Q: What does DFT-PBEsol give for ZrNiPt7 (space group Fmm2)?
A: The magnetic moment per atom is 0.1 Bohr magnetons per atom.